{"formula": "amorphous HfO2 with 6.7 OH per nm²", "case": "MoO2Cl2 adsorbed on a full inhibitor layer of (dimethylamino)trimethylsilane (bound by SiMe3(NMe2) + H* → SiC3H9* + C2H7N; 2.5 per nm²), less one molecule per cell,, 1.19 nm² cell", "xc": "transition-state theory on HSE06-D3(BJ)//r²SCAN+rVV10", "remark": "not checked against measurements; one patch of a glass that a learned potential made; with estimated vibrations", "Arrhenius Ea for molecular desorption at 400 °C [eV]": 1.72, "common logarithm of k_des in s⁻¹ for the molecularly adsorbed species leaving intact at 250 °C": 2.1, "common logarithm of k_des in s⁻¹ for the molecularly adsorbed species leaving intact at 400 °C": 5.8, "common logarithm of k_des in s⁻¹ for the molecularly adsorbed species leaving intact at 550 °C": 8.1}
{"formula": "fluorine-terminated TiN(111) with fluorine on every site that the next nitrogen layer would occupy", "case": "MoF6 adsorbed, supercell area of 0.93 nm²", "xc": "transition-state theory on optB88-vdW//r²SCAN+rVV10", "remark": "not checked against measurements; includes a rearrangement of the surface", "Arrhenius Ea for molecular desorption at 250 °C [eV]": 1.67, "common logarithm of k_des in s⁻¹ for the molecularly adsorbed species leaving intact at 150 °C": -4.0, "common logarithm of k_des in s⁻¹ for the molecularly adsorbed species leaving intact at 250 °C": -0.1, "common logarithm of k_des in s⁻¹ for the molecularly adsorbed species leaving intact at 350 °C": 2.4, "common logarithm of k_des in s⁻¹ for the molecularly adsorbed species leaving intact at 450 °C": 4.3}
{"formula": "Mo(110) with a (2×1) overlayer of 0.5 ML O in threefold hollow sites", "case": "aniline adsorbed, supercell area of 1.12 nm²", "xc": "transition-state theory on r²SCAN+rVV10", "remark": "not checked against measurements", "Arrhenius Ea for molecular desorption at 250 °C [eV]": 1.25, "log10 of the pre-exponential for desorption of the adsorbed molecule without reaction, in s⁻¹, at 250 °C": 17.9, "common logarithm of k_des in s⁻¹ for the molecularly adsorbed species leaving intact at 150 °C": 3.0, "common logarithm of k_des in s⁻¹ for the molecularly adsorbed species leaving intact at 250 °C": 5.8, "common logarithm of k_des in s⁻¹ for the molecularly adsorbed species leaving intact at 350 °C": 7.8, "common logarithm of k_des in s⁻¹ for the molecularly adsorbed species leaving intact at 450 °C": 9.1}
{"formula": "clean Ru(0001) surface", "case": "acetic acid adsorbed, supercell area of 1.01 nm²", "xc": "transition-state theory on r²SCAN+rVV10", "Arrhenius Ea for molecular desorption at 250 °C [eV]": 1.04, "log10 of the pre-exponential for desorption of the adsorbed molecule without reaction, in s⁻¹, at 250 °C": 16.7, "common logarithm of k_des in s⁻¹ for the molecularly adsorbed species leaving intact at 150 °C": 4.2, "common logarithm of k_des in s⁻¹ for the molecularly adsorbed species leaving intact at 250 °C": 6.6, "common logarithm of k_des in s⁻¹ for the molecularly adsorbed species leaving intact at 350 °C": 8.2, "common logarithm of k_des in s⁻¹ for the molecularly adsorbed species leaving intact at 450 °C": 9.3}
{"formula": "amorphous Si3N4 with 4.3 NH2 and 4.3 NH per nm²", "case": "RuO4 adsorbed on a full inhibitor layer of benzotriazole (bound by benzotriazole + NH2* → C6H4N3* + NH3; 3.4 per nm²), 1.16 nm² cell", "xc": "transition-state theory on r²SCAN+rVV10", "remark": "not checked against measurements; one patch of a glass that a learned potential made; the slab has a lower form; with estimated vibrations", "Arrhenius Ea for molecular desorption at 250 °C [eV]": 0.62, "log10 of the pre-exponential for desorption of the adsorbed molecule without reaction, in s⁻¹, at 250 °C": 15.4, "common logarithm of k_des in s⁻¹ for the molecularly adsorbed species leaving intact at 150 °C": 8.0, "common logarithm of k_des in s⁻¹ for the molecularly adsorbed species leaving intact at 250 °C": 9.4, "common logarithm of k_des in s⁻¹ for the molecularly adsorbed species leaving intact at 350 °C": 10.4}
{"formula": "clean Co(0001) surface", "case": "MoO2Cl2 adsorbed on a full inhibitor layer of ethanol (bound by EtOH → C2H5O* + ½ H2; 5.4 per nm²), supercell area of 1.47 nm²", "xc": "transition-state theory on rev-vdW-DF2//r²SCAN+rVV10", "remark": "not checked against measurements; it binds more strongly between the inhibitors; rates may be too high at low temperature; the adsorbed precursor is ionized, so this holds only at about one per cell; with estimated vibrations", "Arrhenius Ea for molecular desorption at 400 °C [eV]": 0.54, "common logarithm of k_des in s⁻¹ for the molecularly adsorbed species leaving intact at 250 °C": 11.2, "common logarithm of k_des in s⁻¹ for the molecularly adsorbed species leaving intact at 400 °C": 12.4, "common logarithm of k_des in s⁻¹ for the molecularly adsorbed species leaving intact at 550 °C": 13.1}
{"formula": "bare Cu(111)", "case": "tricarbonyl(trimethylenemethane)ruthenium adsorbed on a full inhibitor layer of ethanol (bound by EtOH → C2H5O* + ½ H2; 4.7 per nm²), less one molecule per cell,, 1.48 nm² cell", "xc": "transition-state theory on optB88-vdW//r²SCAN+rVV10", "remark": "not checked against measurements; the inhibitors move aside, over an unknown barrier; with estimated vibrations", "Arrhenius Ea for molecular desorption at 250 °C [eV]": 0.64, "common logarithm of k_des in s⁻¹ for the molecularly adsorbed species leaving intact at 150 °C": 9.9, "common logarithm of k_des in s⁻¹ for the molecularly adsorbed species leaving intact at 250 °C": 11.4, "common logarithm of k_des in s⁻¹ for the molecularly adsorbed species leaving intact at 350 °C": 12.3}
{"formula": "clean W(110) surface", "case": "tetrakis(dimethylamido)hafnium adsorbed on a full inhibitor layer of (diethylamino)trimethylsilane (bound by SiMe3(NEt2) → SiC7H18N* + ½ H2; 2.0 per nm²), less one molecule per cell,, supercell area of 1.48 nm²", "xc": "transition-state theory on optB88-vdW//r²SCAN+rVV10", "remark": "not checked against measurements; with estimated vibrations", "Arrhenius Ea for molecular desorption at 250 °C [eV]": 1.65, "common logarithm of k_des in s⁻¹ for the molecularly adsorbed species leaving intact at 150 °C": 4.0, "common logarithm of k_des in s⁻¹ for the molecularly adsorbed species leaving intact at 250 °C": 7.8, "common logarithm of k_des in s⁻¹ for the molecularly adsorbed species leaving intact at 350 °C": 10.3}